Calculated properties

HSE06 hybrid DFT run on MgTiZn₂(110) (space group Fm3̄m, cubic), 11.1 Å thick film finished: work function φ = 4.36 eV
mBEEF run on Ta₂W(001) (space group I4/mmm, tetragonal), 4.9 Å thick film (remark: doubtful) finished: work function φ = 3.63 eV
HSE06 hybrid DFT run on TiMo(100) (space group Pmmn, orthorhombic), 11.1 Å thick film finished: work function φ = 4.50 eV
r2SCAN meta-GGA run on W₃Mo₃Al₂(101̄0) (space group R32, rhombohedral), 10.1 Å thick film finished: work function φ = 4.38 eV
r²SCAN+SOC run on La₄CuZn(110) (space group P4/mmm, tetragonal), 10.5 Å thick film finished: work function φ = 2.78 eV
r2SCAN meta-GGA run on SrCaAg₂, (110) film, approximately 11 Å thick, with Mg on the outermost Ca sites finished: work function φ = 2.73 eV
MS-PBEl run on CeCu₂Si₂(100) (space group I4/mmm, tetragonal), 4.0 Å thick film finished: work function φ = 3.72 eV
DFT (PBEsol) run on Ti₂TaRu₆Al₃(101̄0) (space group P3̄m1, trigonal), 3.7 Å thick film finished: work function φ = 4.35 eV
r2SCAN meta-GGA run on FePd6Zn5 (space group C2/m), (100) surface, 6.5 Å film finished: work function φ = 4.68 eV
DFT (PBEsol) run on V₂Sn₂S₃Se₅, sheet finished: work function φ = 5.58 eV
r²SCAN+SOC run on Sc3Se2S (space group Immm), (001) surface, 5.7 Å film finished: work function φ = 3.07 eV
DFT (PBEsol) run on Ga₃NPSb(100) (space group Imm2, orthorhombic), 7.3 Å thick film finished: work function φ = 4.43 eV
DFT (PBEsol) run on CaPtGa2, (010) film, about 10 Å thick, with Sr for the outermost Ca finished: work function φ = 2.36 eV
r2SCAN meta-GGA run on L21 TaNi₂Ga(110), 4.2 Å thick film finished: work function φ = 4.75 eV
EV93 run on PtPd₃Ag₂(100) (space group P2₁/m, monoclinic), 7.9 Å thick film finished: work function φ = 4.44 eV
DFT (PBEsol) run on PbSnTe₂(112̄0) (space group R3̄m, rhombohedral), 11.2 Å thick film finished: work function φ = 4.36 eV
DFT (PBEsol) run on DyS (dysprosium monosulfide), (110) film, approximately 8 Å thick, with Y on the outermost Dy sites finished: work function φ = 2.91 eV
HSEsol run on V₃WRu₂(010) (space group Cmmm, orthorhombic), 6.4 Å thick film finished: work function φ = 4.97 eV
HSE06 hybrid DFT run on L12 Pt₃Al(311), 5.8 Å thick film (remark: doubtful: the cells may differ in a second way, such as a distortion that only some of them made, so their differences needn't come from the stated change) finished: work function φ = 5.16 eV
HSE06 hybrid DFT run on Ta2WN3 (space group P-6m2), (11-20) surface, 5.8 Å film finished: work function φ = 4.73 eV
DFT (PBEsol) run on Pt₂AgTe₃(0001) (space group P3̄m1, trigonal), 10.3 Å thick film (remark: doubtful) finished: work function φ = 4.71 eV
DFT (PBEsol) run on YB (space group Cmcm), (100) surface, 3.5 Å film finished: work function φ = 2.71 eV
r²SCAN+rVV10 run on LaNi₂Ga(101̄0) (space group P6₃/mmc, hexagonal), 10.8 Å thick film finished: work function φ = 3.49 eV
DFT (PBEsol) run on Y₂Cu₂Ga(100) (space group C2/c, monoclinic), 9.1 Å thick film finished: work function φ = 2.90 eV